Crystal  System  Method  Remark  Electronic energy of the quartet relative to the doublet [eV]
gaseous MoOCl2⁻  doublet, anion of: dichlorooxomolybdenum  PBE0-D3(BJ)//ωB97X-D3(BJ)  -  0.12
gaseous IrCl2Br2  name: dibromodichloroiridium  r2SCAN-D4//ωB97X-D3(BJ)  a ground state's spin is unsure  -0.22
gaseous ZrMeF⁻  doublet, anion of: fluoro(methyl)zirconium  PBE0-D3(BJ)//ωB97X-D3(BJ)  -  0.23
gaseous RuHF3⁺  doublet, cation of: trifluorohydridoruthenium  r2SCAN-D4//ωB97X-D3(BJ)  -  0.28
gaseous TaF(NH2)  name: amidofluorotantalum  ωB97M-V//ωB97X-D3(BJ)  a ground state's spin is unsure  0.19
gaseous Hf(MeCp)Me⁻  doublet, anion of: methyl(methylcyclopentadienyl)hafnium  PBE0-D3(BJ)//ωB97X-D3(BJ)  -  0.30
gaseous Ru(CO)⁻  doublet, anion of: carbonylruthenium  PBE0-D3(BJ)//ωB97X-D3(BJ)  -  0.40
gaseous Mo(EtCp)(CO)2  name: dicarbonyl(ethylcyclopentadienyl)molybdenum  PBE0-D3(BJ)//ωB97X-D3(BJ)  -  0.18